Computed values

MgZn3Ge4O12 (space group C2, no. 5); LDA (remark: doubtful: it includes the strain energy of another functional's geometry); mixing energy relative to MgGeO3 and ZnGeO3 in the C2/c structure -1.043 meV per atom
Mg3ZnGe4O12 (space group C2, no. 5); rMS-RPBEl (remark: doubtful: it includes the strain energy of another functional's geometry); mixing energy relative to MgGeO3 and ZnGeO3 in the C2/c structure 1.035 meV per atom